Computed values

Task: estimate the DFT-PBEsol result for a (101)-oriented ordered Ta1.5Nb0.5Mn surface (P4/mmm, tetragonal) (11.7 Å slab).
Answer: surface energy 3.18 J/m2

Q: What does r²SCAN+SOC give for a neutral S vacancy (next to 1 Hf and 2 Zr) in HfZr3S4Se4 (P3m1) (36-atom cell, from the pure elements) (remark: doubtful: it includes the strain energy of another functional's geometry)?
A: The defect formation energy is 3.73 eV.

Task: estimate the DFT-r2SCAN result for a (110)-oriented Hf3Au5 surface (P4/mmm, tetragonal) (4.9 Å slab).
Answer: surface energy 1.31 J/m2

Q: What does WC give for Co4ZrNbGe4 (Cmmm, orthorhombic)?
A: The density of states within about 0.4 eV of the Fermi level is 0.729 states/eV per atom.

Task: estimate the DFT-HSE06 result for a neutral Zr-site vacancy (V_Zr) in ZrTi2O6 (C2, monoclinic) (36 atoms per supercell).
Answer: calculated gap between filled and empty levels 0.238 eV, net spin moment of the cell 2 μB and largest spin moment on one atom 0.427 μB

Task: estimate the Stillinger-Weber (force field) result for Cd2HgSe2Te (Imm2, orthorhombic).
Answer: shear modulus (Hill average) 22.68 GPa, Young's modulus (Hill average) 58.84 GPa, Poisson's ratio (Hill average) 0.297, longitudinal speed of sound in a polycrystal 3.446 km/s, transverse speed of sound in a polycrystal 1.851 km/s and elastic Debye temperature 198.6 K

Q: What does AM05 give for Ge incorporated on the Si sublattice (Ge_Si) (next to 6 Hf, 2 Pd and 1 Si) in Hf3Pd4Si4 (Immm, orthorhombic) (25% Ge substitution)?
A: The density of states within about 0.4 eV of the Fermi level is 0.333 states/eV per atom.

Task: estimate the SOGGA11 result for N incorporated on the C sublattice (N_C) in molybdenum borocarbide (Mo2BC) (Cmcm, orthorhombic) (1 of 8 replaced).
Answer: density of states within about 0.4 eV of the Fermi level 0.398 states/eV per atom

Task: estimate the DFT-r2SCAN result for a (010)-oriented RuNi5 surface (Pmmn, orthorhombic) (3.7 Å slab).
Answer: work function 4.27 eV

Task: estimate the r²SCAN+rVV10 result for AgNi2GaF8 (Cmmm, orthorhombic).
Answer: calculated band gap 1.23 eV

Task: estimate the DFT-PBEsol result for Au incorporated on the Ru sublattice (Au_Ru) (next to 8 Al, 2 Co, 1 Ni and 3 Ru) in Ru3CoNi2Al6 (Amm2, orthorhombic) (1 of 6 replaced).
Answer: substitution energy 0.57 eV

Task: estimate the DFT-r2SCAN result for GaAl5P3Sb3 (Pmm2, orthorhombic).
Answer: transverse speed of sound in a polycrystal 3.329 km/s and elastic Debye temperature 378.8 K